DFT results

crystal	symmetry	theory	remark	net magnetization [μ_B/atom]
Mg2Cd3S5	P3m1	r²SCAN+rVV10	-	0.00
Cs₂SnCl₆	P3̄m1	GGA-PBE	-	0.00
beta-ZrNCl	-	r²SCAN+D4	-	0.00
Cs₂TlGdO₄	R3̄m	r²SCAN	-	0.00
Cs2CaF4	I4/mmm	r²SCAN0	-	0.00
TbCu₄Au	F4̄3m	r²SCAN	4f moments left out	0.00
LiBe2H5	P2	GGA-PBE	-	0.00
KBaBiHfO₆	F4̄3m	r²SCAN	-	0.00
ScZnPS	P6₃mc	r²SCAN+rVV10	-	0.00
K₃CoMnS₃	Pm	r²SCAN	-	0.35
Rb2MgHfS4	C2	HSEsol	-	0.00
Rb₄PdC₁₆Br₆	Cm	r²SCAN+rVV10	-	0.00
Tl2Pt(CN)4	P-1	r²SCAN	-	0.00
Li₄Ag₂Al	Cmmm	r²SCAN+rVV10	-	0.00
NiMnTiO₄	Imma	r²SCAN+U	-	0.43
PtTe₂	Pbca	r²SCAN+rVV10	-	0.00